DFT results

At the HISS level, an O vacancy with added F near the interface of SiO2 on the polar faces of Al0.25Ga0.75N (1.0 Å into the amorphous SiO2 from interface 1, the metal face, (0001), of Al0.25Ga0.75N against SiO2) (remark: one site in one model; includes a wider rearrangement of the stack; not checked against measurements) shows an E_pass (vs. F2 molecules, EF at Al0.25Ga0.75N midgap, exothermic if negative) of -5.98 eV and a passivation energy ΔE_pass with HF as precursor and 1/2 H2 as by-product (negative = exothermic), EF at midgap of Al0.25Ga0.75N of -2.93 eV. According to r2SCAN, an O vacancy plus F close to the interface between amorphous Al2O3 and β-phase Ga2O3(-201) (5.0 Å into the amorphous Al2O3 from interface 1) (remark: one site in one model; a lower structure may be missing; not checked against measurements) has a passivation reaction energy (negative if exothermic) exchanging atoms with F2 molecules (Fermi level at mid-gap of β-Ga2O3) of -3.88 eV and a passivation reaction energy (negative if exothermic) from HF, releasing 1/2 H2 (Fermi level at mid-gap of β-Ga2O3) of -1.06 eV. According to HSE06, substitutional Al on an Ga site with added F near the amorphous HfO2/amorphous InGaZnO4 interface (6.4 Å into the amorphous InGaZnO4 from interface 1) (remark: one site in one model; not checked against measurements) has an E_reaction (passivation, F2 reservoir) at EF = E_midgap of amorphous InGaZnO4, negative for exothermic of -1.49 eV and a passivation energy relative to HF less 1/2 H2, EF at midgap of amorphous InGaZnO4 (negative if exothermic) of 1.41 eV. According to r2SCAN, an O vacancy with added F near the interface of amorphous Hf0.5Zr0.5O2 on amorphous SiO2 (1.2 Å into the amorphous Hf0.5Zr0.5O2 from interface 1) (remark: one site in one model; a nearby site is lower; a lower state of another sort isn't counted; a lower structure may be missing; not checked against measurements) has an E_reaction (passivation, F2 reservoir) at EF = E_midgap of amorphous Hf0.5Zr0.5O2, negative for exothermic of -5.07 eV and a passivation energy relative to HF less 1/2 H2, EF at midgap of amorphous Hf0.5Zr0.5O2 (negative if exothermic) of -2.25 eV. At the HSE06 level, a regular As-As bond with added 2 F near the interface of Al2O3 on As-terminated In0.5Ga0.5As(001) (1.2 Å into the In0.5Ga0.5As from interface 2, the lower As-terminated (001) face of In0.5Ga0.5As against Al2O3) (remark: one site in one model; a lower state of another sort isn't counted; the passivant doesn't stay bonded at the defect; includes a wider rearrangement of the stack; not checked against measurements) shows an E_pass (vs. F2 molecules, EF at In0.5Ga0.5As midgap, exothermic if negative) of -7.40 eV and a passivation reaction energy (negative if exothermic) from 2 HF, releasing H2 (Fermi level at mid-gap of In0.5Ga0.5As) of -1.59 eV.